According to PBEsol on HSE06 geometries, a hafnium–scandium defect pair (Hf_Al–Sc_Al) in 2H-aluminum nitride (charge 0, spin 1/2, about C1 symmetry, nucleus: Al with 4 N at 1.88 to 1.89 Å, 5.4 Å from the atom with the most spin) has a ²⁷Al quadrupolar coupling constant of 1.81 MHz and an integrated spin magnetization in the atom's Voronoi volume of 0.006 electrons.